Relaxed structures from a DFT study of Ge on In's site at the P core of the 30° Shockley partial in InP (F-43m)

They can include metastable forms and reference structures, such as a clean host or a free molecule. Learned potentials proposed many of the starting structures, and made any amorphous part.

The defect in the dipole's cell (GeIn287P288, charge -1), relaxed in r2SCAN:
576
Lattice="22.3452 -20.4671 0.9988 21.172 20.4671 -0.9253 0 0 16.707" pbc="T T T"
P 13 9.823 -0.421
P 17.864 6.371 -0.259
In 27.536 7.22 -0.258
P 27.515 9.78 -0.257
In 15.435 10.643 -0.289
In 29.912 10.657 -0.337
P 15.47 13.205 -0.256
P 25.129 6.369 -0.203
In 20.282 7.208 -0.207
P 20.279 9.772 -0.217
In 22.692 10.621 -0.207
P 22.708 13.181 -0.164
In 17.897 14.046 -0.176
In 25.115 14.034 -0.196
P 17.974 16.604 -0.078
P 25.154 16.591 -0.11
In 20.4 17.468 -0.054
In 22.898 0.402 0.025
In 20.68 -2.997 0.19
In 27.99 -2.979 0.234
P 13.776 -0.358 0.158
Ge 16.022 0.599 0.174
P 18.285 -3.862 0.264
In 13.652 -2.937 0.335
P 32.974 -3.729 0.364
In 11.202 -6.523 0.5
In 32.948 -6.308 0.475
P 11.309 -4.001 0.516
P 8.761 -7.265 0.627
In 6.375 -3.005 0.745
In 35.418 -2.922 0.846
P 6.448 -0.441 0.872
In 4.106 0.465 0.996
P 42.973 -0.441 1.103
In 40.576 0.422 1.17
P 4.418 3.003 1.247
P 35.62 -0.391 1.28
In 6.87 3.835 1.301
P 6.926 6.393 1.415
In 35.921 3.882 1.52
P 35.964 6.432 1.562
In 9.366 7.213 1.601
P 10.055 -0.623 1.651
P 11.889 2.932 1.694
P 33.514 3.125 1.688
In 14.309 3.823 1.723
P 14.236 6.39 1.726
In 31.132 7.28 1.703
P 31.12 9.825 1.734
In 11.793 10.692 1.651
P 28.748 6.382 1.824
In 16.659 7.227 1.822
P 16.652 9.789 1.808
In 26.305 10.621 1.838
P 19.103 2.918 1.894
P 26.407 2.965 1.948
In 21.517 3.78 1.942
In 28.806 3.822 1.883
P 21.496 6.347 1.885
In 23.907 7.204 1.884
P 23.897 9.766 1.877
In 19.072 10.629 1.869
P 19.098 13.19 1.914
P 26.315 13.18 1.877
In 21.513 14.042 1.933
P 31.256 -0.448 1.974
P 21.58 16.601 2.029
In 23.994 17.466 2.002
P 24.155 -0.448 2.106
In 19.235 0.349 2.142
In 12.343 0.431 2.129
In 26.553 0.41 2.066
P 16.91 -0.662 2.227
P 19.533 -17.486 2.301
In 21.941 -16.626 2.254
P 22.009 -14.069 2.342
In 24.423 -13.214 2.343
P 21.923 -3.848 2.28
In 24.331 -2.997 2.276
In 33.504 0.659 2.331
In 17.197 -13.202 2.404
P 17.2 -10.651 2.438
P 24.445 -10.656 2.379
In 19.611 -9.813 2.387
In 26.866 -9.807 2.416
P 19.585 -7.263 2.381
P 26.855 -7.248 2.389
In 21.99 -6.401 2.355
P 14.725 -3.891 2.443
P 29.229 -3.835 2.355
In 31.648 -2.944 2.389
In 14.745 -6.433 2.466
In 29.276 -6.392 2.456
In 9.999 -3.093 2.486
In 17.161 -3.131 2.459
P 31.727 -10.676 2.552
In 12.365 -9.83 2.574
P 12.348 -7.285 2.623
P 34.162 -7.2 2.592
In 7.544 -6.431 2.722
In 36.6 -6.392 2.821
P 7.589 -3.879 2.783
In 7.878 0.431 2.806
P 36.662 -3.833 2.917
In 39.111 -3.007 3.017
P 2.998 -0.44 3.097
P 39.373 -0.458 3.239
In 0.605 0.431 3.161
In 36.98 0.374 3.351
P 8.142 2.936 3.373
P 37.096 2.957 3.573
In 10.602 3.727 3.726
P 10.585 6.315 3.711
In 34.765 7.26 3.669
In 32.367 3.982 3.804
P 32.334 6.51 3.795
In 13.004 7.216 3.799
P 13.003 9.794 3.752
In 29.919 10.653 3.835
P 15.507 2.914 3.883
P 17.873 6.354 3.923
In 27.538 7.23 3.913
P 27.517 9.787 3.918
In 15.43 10.638 3.886
P 15.458 13.203 3.92
P 22.778 2.958 4.038
P 30.02 2.969 3.958
In 17.922 3.786 3.982
In 25.182 3.811 4.023
P 25.133 6.37 3.969
In 20.289 7.206 3.969
P 20.281 9.769 3.958
In 22.695 10.624 3.968
P 22.72 13.187 4.01
In 17.884 14.04 4.004
In 25.131 14.048 3.979
In 30.108 0.39 4.101
P 17.951 16.599 4.111
P 25.207 16.611 4.063
In 20.374 17.461 4.126
P 20.557 -0.459 4.206
P 27.719 -0.451 4.192
In 15.704 0.352 4.218
In 22.944 0.405 4.185
P 23.138 -17.479 4.34
In 25.558 -16.615 4.341
In 18.316 -16.635 4.399
P 25.631 -14.058 4.436
In 20.797 -13.22 4.437
P 25.558 -3.848 4.384
In 20.731 -3.006 4.378
In 27.975 -2.992 4.417
P 13.241 -0.449 4.38
P 18.387 -14.073 4.48
In 28.056 -13.208 4.495
P 20.813 -10.663 4.478
P 28.09 -10.645 4.516
In 15.996 -9.818 4.541
In 23.225 -9.807 4.465
P 15.977 -7.272 4.539
P 23.206 -7.25 4.45
In 18.404 -6.486 4.513
In 25.623 -6.402 4.467
P 18.379 -3.958 4.512
P 32.988 -3.718 4.538
In 13.493 -3 4.491
P 13.594 -10.666 4.63
In 30.518 -9.79 4.62
P 30.531 -7.216 4.563
In 11.117 -6.363 4.686
In 32.95 -6.301 4.651
P 11.069 -3.774 4.706
P 8.734 -7.261 4.804
In 6.454 -2.997 4.91
In 35.457 -2.965 5.017
P 6.76 -0.437 4.994
In 4.313 0.425 5.136
In 33.588 0.652 5.13
P 42.893 -0.446 5.29
In 40.501 0.424 5.372
P 4.451 2.981 5.412
P 35.838 -0.467 5.485
In 6.89 3.818 5.458
P 6.934 6.381 5.577
In 35.946 3.89 5.679
P 35.971 6.438 5.746
In 9.366 7.211 5.767
In 11.794 10.683 5.818
P 11.84 2.879 5.905
P 33.556 3.103 5.861
P 14.228 6.343 5.903
In 31.129 7.293 5.902
P 31.123 9.837 5.916
In 14.284 3.766 5.957
In 28.794 3.829 6.024
P 28.744 6.389 5.996
In 16.652 7.205 5.998
P 16.646 9.772 5.98
In 19.068 10.62 6.043
In 26.305 10.616 6.015
P 19.17 2.962 6.096
P 26.396 2.968 6.118
In 21.579 3.809 6.125
P 21.514 6.368 6.064
In 23.924 7.213 6.058
P 23.897 9.771 6.054
P 19.098 13.181 6.085
P 26.301 13.171 6.061
In 21.513 14.039 6.103
P 31.457 -0.373 6.177
P 21.584 16.599 6.193
In 23.996 17.474 6.159
P 16.97 -0.452 6.317
P 24.134 -0.45 6.301
In 19.358 0.41 6.274
In 26.521 0.414 6.268
In 21.925 -16.623 6.432
P 19.514 -17.485 6.478
P 22.001 -14.066 6.521
In 24.414 -13.203 6.521
In 21.998 -6.405 6.543
P 21.936 -3.851 6.482
P 29.254 -3.809 6.528
In 17.114 -3.001 6.506
In 24.34 -2.998 6.467
In 17.203 -13.2 6.583
P 17.202 -10.65 6.627
P 24.445 -10.646 6.555
In 19.621 -9.833 6.59
In 26.866 -9.795 6.595
P 19.603 -7.289 6.608
P 26.863 -7.234 6.565
In 14.764 -6.418 6.623
In 29.286 -6.372 6.631
P 14.718 -3.865 6.56
In 31.674 -2.895 6.562
In 12.12 0.397 6.562
P 31.727 -10.679 6.723
In 12.372 -9.829 6.711
P 12.363 -7.282 6.712
P 34.159 -7.208 6.764
In 7.53 -6.452 6.912
In 9.939 -3.103 6.931
In 36.596 -6.398 7.008
P 7.537 -3.905 7.005
P 36.65 -3.84 7.123
In 39.092 -2.995 7.206
P 3.018 -0.43 7.188
In 7.695 0.445 7.233
In 0.62 0.43 7.278
P 39.317 -0.442 7.462
In 36.923 0.453 7.605
P 8.094 2.967 7.573
P 9.944 -0.628 7.751
P 37.097 3.007 7.764
In 34.755 7.279 7.846
In 10.568 3.746 7.921
P 10.573 6.328 7.885
P 13.003 9.794 7.921
In 32.353 3.901 7.952
P 32.345 6.456 7.962
In 12.999 7.215 7.966
In 29.906 10.641 8.016
P 15.544 2.972 8.098
P 29.984 3.004 8.124
P 17.885 6.384 8.105
In 20.303 7.221 8.148
In 27.538 7.216 8.095
P 20.281 9.779 8.137
P 27.51 9.773 8.097
In 15.433 10.631 8.06
In 22.695 10.624 8.146
P 15.469 13.195 8.094
In 30.162 0.457 8.209
P 22.794 2.964 8.232
In 17.957 3.828 8.17
In 25.199 3.814 8.21
P 25.132 6.371 8.15
P 22.703 13.182 8.19
In 17.895 14.041 8.176
In 25.109 14.033 8.158
P 25.14 16.589 8.243
P 27.769 -0.432 8.343
P 17.973 16.599 8.275
In 20.399 17.465 8.299
P 20.529 -0.436 8.407
In 15.872 0.444 8.419
In 22.93 0.41 8.38
P 23.141 -17.482 8.504
In 25.562 -16.617 8.497
In 20.7 -2.987 8.548
P 13.528 -0.476 8.508
In 18.33 -16.624 8.587
P 25.632 -14.06 8.599
In 20.804 -13.224 8.625
In 23.235 -9.803 8.648
P 23.22 -7.247 8.635
In 25.635 -6.395 8.647
P 18.295 -3.836 8.62
P 25.578 -3.838 8.567
In 27.994 -2.975 8.591
P 18.392 -14.066 8.662
In 28.059 -13.218 8.659
P 20.828 -10.67 8.673
P 28.089 -10.653 8.687
In 15.985 -9.799 8.718
P 15.957 -7.243 8.721
P 30.527 -7.218 8.737
In 18.366 -6.392 8.665
P 32.973 -3.721 8.712
In 13.56 -3.03 8.668
P 13.573 -10.632 8.809
In 30.514 -9.793 8.79
In 32.943 -6.299 8.817
In 11.183 -6.567 8.85
P 11.237 -4.052 8.864
P 8.741 -7.284 8.98
In 6.358 -3.006 9.099
In 35.417 -2.92 9.197
P 6.404 -0.443 9.23
In 4.07 0.466 9.349
P 42.974 -0.443 9.458
In 40.577 0.42 9.523
P 35.62 -0.39 9.634
P 4.408 3.002 9.597
In 6.858 3.837 9.649
P 6.918 6.394 9.763
In 35.921 3.886 9.874
P 35.965 6.437 9.917
In 9.355 7.216 9.946
P 9.986 -0.636 9.995
P 33.514 3.13 10.042
In 11.783 10.713 9.973
P 11.888 2.93 10.051
P 14.233 6.396 10.078
In 31.138 7.286 10.058
P 31.129 9.833 10.089
In 14.303 3.832 10.157
In 28.81 3.825 10.239
P 21.515 6.376 10.245
P 28.753 6.387 10.179
In 16.66 7.231 10.183
In 23.926 7.22 10.24
P 16.652 9.792 10.161
P 23.902 9.778 10.232
In 19.074 10.632 10.225
In 26.31 10.625 10.192
P 26.311 13.182 10.231
P 31.256 -0.445 10.328
P 19.165 2.978 10.291
P 26.411 2.969 10.305
In 21.577 3.818 10.311
P 19.097 13.192 10.269
In 21.513 14.043 10.289
In 26.556 0.415 10.427
P 21.58 16.602 10.385
In 23.994 17.467 10.361
P 24.155 -0.441 10.476
In 12.251 0.424 10.508
In 19.337 0.428 10.499
In 21.942 -16.631 10.609
P 21.925 -3.838 10.643
In 24.335 -2.991 10.635
P 16.937 -0.406 10.592
P 19.533 -17.488 10.655
P 22.012 -14.076 10.701
In 24.425 -13.216 10.699
P 24.45 -10.657 10.735
P 19.582 -7.238 10.749
P 26.86 -7.248 10.745
In 21.993 -6.392 10.712
P 29.232 -3.833 10.711
In 17.108 -2.959 10.712
In 31.65 -2.941 10.742
In 33.504 0.663 10.684
In 17.198 -13.195 10.759
P 17.201 -10.641 10.795
In 19.609 -9.794 10.75
In 26.869 -9.807 10.771
In 14.757 -6.398 10.821
In 29.28 -6.39 10.81
P 14.717 -3.843 10.786
In 9.976 -3.099 10.846
P 31.724 -10.673 10.896
In 12.374 -9.818 10.93
P 34.159 -7.184 10.929
P 12.361 -7.268 10.976
In 7.54 -6.435 11.077
P 7.571 -3.884 11.137
In 36.601 -6.388 11.168
In 7.837 0.431 11.159
P 36.663 -3.83 11.267
In 39.112 -3.006 11.369
P 2.993 -0.441 11.463
In 0.602 0.428 11.521
P 39.375 -0.458 11.593
In 36.982 0.375 11.704
P 8.127 2.937 11.717
P 37.097 2.959 11.926
In 34.769 7.271 12.024
In 10.584 3.735 12.076
P 10.575 6.327 12.051
In 12.968 7.299 12.104
P 12.99 9.86 12.078
In 32.37 3.988 12.159
P 32.338 6.516 12.151
In 15.431 10.655 12.235
In 29.924 10.66 12.189
P 15.487 3.005 12.302
P 30.024 2.972 12.315
P 17.877 6.381 12.285
P 25.141 6.377 12.327
In 20.296 7.22 12.328
In 27.545 7.235 12.269
P 20.287 9.782 12.315
P 27.522 9.793 12.272
In 22.701 10.632 12.324
P 15.46 13.218 12.271
In 25.136 14.052 12.336
P 22.792 2.969 12.411
In 17.92 3.817 12.362
In 25.195 3.818 12.386
P 22.725 13.194 12.366
In 17.888 14.048 12.359
P 25.214 16.615 12.421
In 30.111 0.392 12.457
P 17.954 16.605 12.465
In 20.377 17.464 12.482
P 20.543 -0.434 12.594
P 27.721 -0.449 12.551
In 22.94 0.416 12.556
P 23.138 -17.482 12.695
In 25.557 -16.615 12.696
P 25.561 -3.847 12.741
In 20.71 -2.985 12.725
P 13.229 -0.424 12.734
In 15.652 0.46 12.661
In 18.318 -16.633 12.752
P 18.389 -14.071 12.832
P 25.634 -14.058 12.791
In 20.798 -13.218 12.79
In 28.058 -13.208 12.85
P 20.816 -10.659 12.829
In 23.229 -9.804 12.819
P 23.21 -7.248 12.804
In 18.377 -6.375 12.839
In 25.627 -6.402 12.821
P 18.307 -3.82 12.804
In 27.978 -2.991 12.774
P 28.095 -10.645 12.869
In 16.001 -9.794 12.894
P 15.976 -7.242 12.895
P 30.535 -7.215 12.916
P 32.99 -3.716 12.89
In 13.49 -2.973 12.852
P 13.6 -10.653 12.987
In 30.522 -9.789 12.971
In 11.122 -6.351 13.038
In 32.953 -6.299 13
P 11.072 -3.761 13.057
P 8.74 -7.253 13.157
In 6.462 -2.995 13.274
In 35.459 -2.964 13.369
P 6.77 -0.436 13.364
In 4.321 0.426 13.498
In 33.59 0.654 13.483
P 42.895 -0.444 13.651
In 40.503 0.425 13.727
P 35.839 -0.466 13.837
P 4.452 2.982 13.766
In 6.89 3.818 13.812
P 6.938 6.382 13.932
In 35.948 3.893 14.032
P 35.974 6.441 14.098
In 9.37 7.215 14.121
P 11.828 2.919 14.239
P 33.559 3.105 14.215
P 14.191 6.521 14.206
In 11.793 10.696 14.173
In 14.197 3.984 14.299
In 31.13 7.298 14.257
P 16.653 9.807 14.332
P 31.125 9.842 14.271
In 28.797 3.831 14.381
P 21.511 6.369 14.42
P 28.747 6.391 14.352
In 16.649 7.246 14.352
In 23.922 7.215 14.414
P 23.902 9.775 14.409
In 19.076 10.637 14.4
In 26.31 10.624 14.37
P 19.105 13.196 14.44
P 26.314 13.181 14.415
P 31.462 -0.376 14.531
P 19.149 2.969 14.466
P 26.4 2.969 14.479
In 21.56 3.809 14.489
In 21.52 14.047 14.46
P 21.591 16.605 14.549
In 24.003 17.477 14.516
In 26.518 0.414 14.625
P 24.129 -0.449 14.662
In 19.28 0.414 14.653
P 19.516 -17.483 14.832
In 21.927 -16.623 14.787
P 21.919 -3.845 14.823
In 24.327 -2.998 14.815
P 16.859 -0.392 14.774
P 22.004 -14.066 14.872
In 17.205 -13.195 14.934
In 24.418 -13.204 14.876
P 24.449 -10.646 14.908
In 19.613 -9.803 14.922
In 26.871 -9.797 14.949
P 19.585 -7.252 14.916
P 26.867 -7.236 14.919
In 21.992 -6.398 14.889
P 14.711 -3.85 14.915
P 29.257 -3.812 14.883
In 17.085 -2.944 14.89
In 31.679 -2.899 14.918
P 17.203 -10.643 14.974
In 14.76 -6.403 14.984
In 29.29 -6.374 14.986
In 12.248 0.467 14.96
P 31.73 -10.675 15.077
In 12.372 -9.819 15.067
P 12.362 -7.271 15.067
P 34.16 -7.197 15.119
In 7.545 -6.437 15.268
In 9.98 -3.069 15.299
In 36.598 -6.393 15.362
P 7.574 -3.888 15.363
P 36.651 -3.836 15.477
In 39.092 -2.991 15.56
P 3.03 -0.428 15.551
In 0.629 0.432 15.637
In 7.757 0.446 15.588
P 39.316 -0.44 15.816
P 8.098 2.975 15.927
In 36.922 0.453 15.958
P 10.036 -0.589 16.117
P 37.098 3.007 16.116
P 10.578 6.337 16.242
In 34.754 7.276 16.198
P 15.403 3.001 16.293
In 10.569 3.755 16.272
In 32.354 3.9 16.306
P 32.344 6.454 16.316
In 12.995 7.25 16.333
P 29.986 3.002 16.478
In 17.83 3.799 16.5
In 30.164 0.454 16.561
P 22.782 2.957 16.585
In 25.188 3.811 16.565
P 27.772 -0.435 16.694
P 20.497 -0.447 16.76
P 23.146 -17.479 16.859
In 18.33 -16.624 16.939
In 25.568 -16.617 16.854
P 25.573 -3.841 16.913
P 18.392 -14.065 17.012
P 25.636 -14.06 16.955
In 20.802 -13.216 16.969
In 28.066 -13.221 17.016
P 20.822 -10.66 17.004
P 28.094 -10.655 17.043
In 23.232 -9.802 16.996
P 23.215 -7.247 16.979
In 18.367 -6.406 17.002
In 25.631 -6.396 16.996
In 15.983 -9.805 17.068
In 30.52 -9.796 17.149
P 15.956 -7.253 17.07
P 30.529 -7.222 17.094
P 13.57 -10.636 17.161
